Calculated properties

BaYAgO3 [P21/m]
functional: DFT-r2SCAN
mean electron effective mass: 0.81 m_e

tetragonal tin(II) oxysulfate (Sn<sub>2</sub>O(SO<sub>4</sub>)) [P-42<sub>1</sub>c]
functional: DFT-r2SCAN
mean electron effective mass: 3.20 m_e

Na6Ca3P4S16 [R3m]
functional: DFT-r2SCAN
mean electron effective mass: 2.00 m_e

monoclinic LiBaPrO<sub>3</sub> [P2<sub>1</sub>/m]
functional: DFT-r2SCAN
mean electron effective mass: 0.64 m_e

tetragonal ordered Ba<sub>0.875</sub>Sr<sub>0.125</sub>TiO<sub>3</sub> [I4mm]
functional: DFT-r2SCAN
mean electron effective mass: 0.71 m_e

Cs4TlBr5 [I4]
functional: r²SCAN+rVV10
mean electron effective mass: 0.75 m_e

monoclinic RbAuPSeS<sub>2</sub> [C2/m]
functional: r²SCAN+rVV10
mean electron effective mass: 0.40 m_e

C15H7NO3 [P21]
functional: r²SCAN+rVV10
mean electron effective mass: 2.80 m_e